DD-PBE0 on HSE06 geometries gives an Al vacancy in θ-Al$_{2}$O$_{3}$ (charge -1, spin 1, on the Al site with 4 O at a mean 1.77 Å, about C2h symmetry, nucleus: Al with 6 O at 1.89 to 1.96 Å, part of the defect, 3.61 Å from the atom with the most spin) a quadrupole coupling constant C$_{Q}$(²⁷Al) of 6.69 MHz and a Voronoi spin population of the atom of 0.000 electrons.
r2SCAN on HSE06 geometries predicts that As on the N site in 2H-AlN (charge +1, spin 1/2, about C3v symmetry, nucleus: Al with 4 N at 1.90 to 1.91 Å, 3.13 Å from the atom with the most spin) has a quadrupole coupling constant C$_{Q}$(²⁷Al) of 1.16 MHz and a Voronoi spin population of the atom of 0.003 electrons.